Calculated properties

According to r2SCAN+rVV10, SiH3(NEt2) adsorbed on hydroxylated monoclinic HfO2(-111), with 2.3 terminal OH and 2.3 bridging OH per nm² (coverage 0.76 per nm², intact) has a minimum N-Hf distance between adsorbate N and surface Hf of 2.55 Å, a minimum H-Hf distance between adsorbate H and surface Hf of 2.09 Å, a minimum Si-O distance between adsorbate Si and surface O of 1.80 Å, a largest Δr(Si–H) upon adsorption of 0.262 Å, a largest Δr(Si–N) upon adsorption of 0.142 Å and a largest Δr(C–N) upon adsorption of 0.036 Å.